We ran DFT-PBEsol on YZrSe₂ (No. 166) and found that its calculated electronic band gap is 0.0 eV.
When cadmium bromide (No. 186) is calculated with DFT-HSE06, the calculated electronic band gap is 4.1 eV. In the lab, CdBr2 (R-3m) shows a band gap of 4.47 eV.
When LiRhAl₂ (No. 225) is calculated with DFT-r2SCAN, the spectral width of the hyperbolic region is 0.00 eV, the chroma is 28, the lightness index L* is 72, the red–green coordinate a* is 25, the CIE b* is 10 and the smallest principal value of ħω_p is 7.35 eV.
We ran DFT-HSE06 on CaTiGeO₅ (No. 9) and found that its total magnetic moment per atom is 0.0 μB/atom.